DFT results

Within optB86b-vdW, sigma-Ta2Al is found to have a cell volume per atom of 17 A^3/atom. In the lab, Sb2S3 (Pnma) shows a Debye temperature of 310 K (orthorhombic). stibnite Sb2S3 (Pnma) was studied in r²SCAN+D3, where its P-wave velocity equals 3.32 km/s, its shear-wave speed equals 1.92 km/s and its Debye temperature θD equals 209 K.